Simulation summary

the wolframite-type scandium orthoniobate (110) surface (3.7 Å thin film) was studied in DFT-PBEsol, where its specific surface energy equals 1.07 J/m2.

Within Stillinger-Weber (force field), Cd4ZnS3Se2 (#8) is found to have a K0 of 62 GPa.

Within DFT (r2SCAN), Rh3Mg2Ga (P4/mmm) is found to have an a of 3.046 angstrom, a unit-cell parameter c of 9.229 angstrom, a density ρ of 8.281 g/cc, a mean nearest-neighbour distance of 2.621 angstrom and a mean nearest-neighbour (NN) distance of gallium for a coordination number of 8 of 2.584 angstrom.

The (101) surface of rutile SnO2 (P42/mnm) (5.3 Å film) was studied in SevenNet-l3i5 (machine-learned potential), where its specific surface energy equals 1.30 J/m2.

Within DFT (r2SCAN), the ScPdP (10-10) surface (#189) (11.3 Å thin film) is found to have a specific surface energy of 1.78 J/m2.

Within DFT-PBEsol, the LaIrAl (10-10) surface (#189) (6.1 Å thin film) is found to have a work function Φ of 2.78 eV.

Within DFT (r2SCAN), Mg2Zn3S4Se (Cm) is found to have an a of 20.43 angstrom, a lattice constant b of 3.924 angstrom and a unit-cell parameter c of 5.547 angstrom.

Within DFT-PBEsol, a (010) thin film of BaRh2In5 (thickness t ≈ 8 Å (ordered-cell indices), Ga substitution at the outermost In sites) is found to have a density of states within about 0.2 eV of the Fermi energy of 0.530 states/eV per atom.

Within DFT-PBEsol, Ti2Fe3As2 (#160) is found to have a Hill shear modulus of 108.5 GPa, a modulus of elasticity (Hill average) of 277.6 GPa, an elastic stiffness c11 of 363.3 GPa and an elastic stiffness c12 of 135.4 GPa.

RuCuAl4 (#123) was studied in DFT (r2SCAN) (remark: doubtful: the k-mesh, or the interpolation on it, may be too coarse), where its density of states within about 0.2 eV of the Fermi energy equals 0.441 states/eV per atom.

the tetragonal scheelite bismuth vanadium tetraoxide (101) surface (4.7 Å thin film) was studied in PBEsol+U, where its electron affinity (EA) equals 3.28 eV.

Within DFT (r2SCAN), neutral v_Al (site 2 of 4) in Ga2Al4P3As3 (#25) (24-atom host supercell, chemical potentials taken from the elemental phases) is found to have a defect formation energy of 4.91 eV.

Within DFT (LDA), the Y2ZnIn (110) surface (#123) (5.1 Å thin film) is found to have a theoretical Eg of 0.00 eV.

Within GAM, BaAgSb (#109) (remark: doubtful: it includes the strain energy of another functional's geometry) is found to have an E_form of -0.44 eV/atom.

Within hybrid DFT (HSE06), a (100) thin film of YNi2Sb2 (thickness t ≈ 9 Å (ordered-cell indices)) is found to have a density of states within about 0.2 eV of the Fermi energy of 0.363 states/eV per atom.

Within TM, Heusler TiPd2Sn (Fm-3m) is found to have a density of states within about 0.4 eV of the Fermi energy of 0.649 states/eV per atom.

Cd_Mg in MgScIrPt (#99) (1-in-8 replacement) was studied in DFT (r2SCAN), where its density of states within about 0.4 eV of the Fermi energy equals 0.242 states/eV per atom.

Within PBEsol+DMFT, a (001) thin film of Cr2TeO6 (thickness ≈ 9 Å) is found to have a maximum PM-phase persistent d-shell moment of 2.933 μB and a largest instantaneous d-shell magnetic moment of 3.079 μB.

Within DFT (r2SCAN), Y5SbBi4 (#87) is found to have an a of 9.960 angstrom, a unit-cell parameter c of 6.298 angstrom, a density ρ of 7.453 g/cc, a mean nearest-neighbour distance of 3.133 angstrom and a minimum nearest-neighbour distance of 3.117 angstrom.

Within DFT-PBEsol, the V2MoSi (110) surface (#40) (7.7 Å thin film) is found to have a specific surface energy of 2.99 J/m2.

Within DFT (r2SCAN), a (110) thin film of RuCo2Al (around 8 angstroms thick, outermost aluminum swapped out for platinum) is found to have a density of states within about 0.2 eV of the Fermi energy of 0.685 states/eV per atom, a DOS spin polarization near EF of -46.31 % and a largest single-site spin moment (m_max) of 1.961 μB.

Within rev-vdW-DF2+U, an atomically thin sheet of MnPtSe4 (#12) (2-layer-thick film) (remark: not the ground state) is found to have a largest single-site spin moment (m_max) of 3.901 μB.

Within DFT-PBEsol, the (001) surface of Au3InSb2 (I4/mmm) (8.6 Å film) is found to have a work function Φ of 4.63 eV.

An atomically thin sheet of cobaltic chloride (CoCl3) (#162) (4-layer-thick film) was studied in DFT (LDA), where its electron affinity (EA) equals 5.75 eV.

Neutral v_Sr (5-fold site) in Sr5Al6 (#187) (calculated in a cell of 33 atoms) was studied in r2SCAN-L, where its density of states within about 0.4 eV of the Fermi energy equals 0.658 states/eV per atom.

Lu substituting for Sc (site 1 of 3) in Sc5SiS5 (C2/m) (1 in 20) was studied in DFT-PBEsol, where its substitution energy E_sub equals 0.01 eV.

The (100) surface of HfCoSi (P4/nmm) (11.1 Å film) was studied in BEEF-vdW, where its theoretical Eg equals 0.00 eV.

the Zr6CN2 (10-10) surface (#162) (14.7 Å thin film) was studied in r2SCAN+SOC (remark: doubtful: it includes the strain energy of another functional's geometry), where its specific surface energy equals 1.99 J/m2.

Within DFT-PBEsol, the (010) surface of Au2GaTe3 (Cc) (13.1 Å film) is found to have a specific surface energy of 0.34 J/m2.

Within DFT-PBEsol, Fe_Pt (next to 8 Al, 1 Cu, 1 Ni and 4 Pt) in Pt2Ni3CuAl6 (#38) (1-in-4 replacement) is found to have an a of 2.937 angstrom, a lattice constant b of 5.884 angstrom, a unit-cell parameter c of 17.41 angstrom, a mean dopant–neighbour distance over the 14 closest atoms of 2.718 angstrom and an atomic volume change ΔΩ/Ω0 of -1.983 %.

The (110) surface of V4W3Cr (P4/mmm) (6.4 Å film) was studied in hybrid DFT (HSE06), where its theoretical Eg equals 0.00 eV.

Within optB88-vdW, Br_S in Sc3Te2S2 (#2) (1-in-10 replacement) (remark: doubtful: it includes the strain energy of another functional's geometry) is found to have a substitution energy E_sub of 1.25 eV.